Calculated properties

1. laurionite-type barium hydroxide iodide: r²SCAN+rVV10 mean atomic volume 24.6 Å^3/atom
2. CdMgS2 (space group #123): the study of doping limits (r²SCAN+rVV10, against HSE06's band edges) VBM-referenced Fermi energy at the hole-doping limit -0.14 eV, E_CBM − E_pin for n-type doping -0.69 eV